* MgZnCd<sub>2</sub>Te<sub>4</sub> [Pm]: DFT-PBEsol m<sub>h</sub>* (harmonic average over directions) 0.256 m₀, Hill-averaged shear modulus G<sub>H</sub> 14.72 GPa, aggregate Young's modulus Y (VRH) 39.51 GPa, ω<sub>max</sub>(Γ) of the simulation cell 258.1 cm-1, excess enthalpy over a mechanical mixture of Pmc21 MgCdTe<sub>2</sub> and Pmc21 ZnCdTe<sub>2</sub> 5.405 meV per atom, Poisson's ratio (Voigt–Reuss–Hill average) 0.342
* TiTa<sub>2</sub>W<sub>3</sub> [P4/mmm]: DFT-r2SCAN average volume per atom 17 A^3/atom
* LaAuZnSb2 [P3m1]: DFT (LDA) calculated bandgap energy 0.0 eV
* Cd<sub>5</sub>ZnS<sub>5</sub>Se [P3m1]: vdW-DF3-opt1 calculated minimum direct energy gap 0.925 eV
* TiCr<sub>5</sub> [C2/m], -1.6% (010) biaxial strain: DFT-HSE06 calculated bandgap energy 0.0 eV
* KNaS [P4/nmm]: DFT-PBEsol static dielectric constant κ 7
* MgAu<sub>2</sub>ZnSn [P3m1], in the MgAu<sub>2</sub>ZnAl lattice: DFT-r2SCAN lowest optical-branch frequency at the BZ center (negative for an imaginary mode) 46.13 cm-1
* Hf<sub>2</sub>S<sub>3</sub>Te [Pm]: HSE06+D3(BJ) calculated minimum direct energy gap 0.610 eV
* TiTa<sub>4</sub> [R-3m]: DFT-PBEsol lowest optical-branch frequency at the BZ center (negative for an imaginary mode) 92.01 cm-1
* CsInRuH6 [P312]: SevenNet-0+D3(BJ) (machine-learned potential) E<sub>f</sub> -0.2 eV/atom
* Sc<sub>2</sub>SiGe [Amm2], shear strain of +2.25% between the [010] and [001] directions: DFT-HSE06 calculated bandgap energy 0.0 eV
* monoclinic HfMo<sub>2</sub>O<sub>8</sub> [C2/c], +1% (001) biaxial strain: DFT-HSE06 calculated minimum direct energy gap 4.450 eV